formula; symmetry; system; measured; theory; remark; result
TiSSe; P63mc; 2D sheet, 5-layer slab; -; PBE+D3(BJ); -; cleavage energy 0.50 J m-2
orthorhombic zinc germanium nitride; Pna21; -; band gap 3.2 eV; hybrid DFT (HSE06); -; calculated electronic band gap 3.43 eV
AgCuIn4; I422; -; -; DFT-PBE; -; electronic DOS in a window of about ±0.4 eV centered on the Fermi energy 0.361 states/eV per atom
NaLiGeTeO6; R3; V substituting for Ge, 1 in 4; -; DFT (r2SCAN); doubtful: two programs disagree under PBEsol; ΔE_sub -2.25 eV